Simulation summary

AlGaSb2 in Pmc21, No. 26 by DFT (PBEsol) → formation energy from the elements -0.10 eV atom⁻¹
GeHf2O8Zr in Amm2, No. 38 by DFT (PBEsol) → electron effective mass 0.74 m₀